Calculated properties

| crystal | symmetry | case | theory | result |
|---|---|---|---|---|
| Ta₂In₃ | #83 | - | HISS | density of states within about 0.2 eV of the Fermi energy 0.447 states/eV per atom |
| AlSn | #187 | - | HSE06 | density of states within about 0.2 eV of the Fermi energy 0.448 states/eV per atom |
| Nb₂Mo₅ | #12 | - | HISS | density of states within about 0.2 eV of the Fermi energy 0.385 states/eV per atom |
| CaHgGe | P63/mmc | - | GGA-PBEsol | density of states within about 0.2 eV of the Fermi energy 0.157 states/eV per atom |
| A15 Cr₃Ge | - | ε_[111] = +0.5%, uniaxial | GGA-PBEsol | density of states within about 0.2 eV of the Fermi energy 0.752 states/eV per atom; strain energy 0.234 meV/atom; σ_uniaxial (tensile > 0) 1.682 GPa |
| Sc₄CoAg₃ | #123 | ε_[001] = +3.6%, uniaxial | r²SCAN | density of states within about 0.2 eV of the Fermi energy 0.694 states/eV per atom; spin polarisation near the Fermi level 5.56 %; largest local spin magnetic moment μ_spin 1.388 Bohr magnetons |
| Mn6NiBi2 | P-62m | -2% biaxial strain in the (10-10) plane | HSE03 | density of states within about 0.2 eV of the Fermi energy 0.203 states/eV per atom; largest local spin magnetic moment μ_spin 4.479 Bohr magnetons; strain energy 3.517 meV/atom; direction-averaged in-plane stress σip (positive for tension) -1.463 GPa |
| SrMgPt₄Sn₂ | #166 | - | r²SCAN | density of states within about 0.2 eV of the Fermi energy 0.327 states/eV per atom |